First-principles data

an O vacancy with added N near the interface of amorphous Al2O3 on amorphous InGa3Zn2O8, 1.1 Å into the amorphous InGa3Zn2O8 from interface 1 / HSE (remark: one site in one model; a metastable level; the glass itself may hold the carrier; includes a wider rearrangement of the stack; this method missed its lab check) / E_t − E_v (+3/+2), a-InGa₃Zn₂O₈ 1.88 eV / E_t − E_v (+2/+1), a-InGa₃Zn₂O₈ 2.43 eV / E_t − E_v (+1/0), a-InGa₃Zn₂O₈ 2.42 eV